Simulation summary

## Pt4Cu (R-3m)
MEAM (force field) results
lowest zone-center optical phonon frequency (negative if imaginary): 45.75 1/cm

## TaMoIr2Co4 (Amm2)
optB88-vdW results
density of electronic states g(E) within roughly 0.4 eV on either side of the Fermi level: 0.876 states/eV per atom
spin polarization around the Fermi energy: -1.22 %
largest local spin magnetic moment μ_spin: 0.291 Bohr magnetons

## TaNb₈ (I4/mmm, tetragonal)
PBEsol results
lowest zone-center optical phonon frequency (negative if imaginary): 103.0 1/cm

## CsO (110) (Cmce, orthorhombic), 13.3 Å thick
HSE06 results
surface energy per unit area: 0.19 J/m^2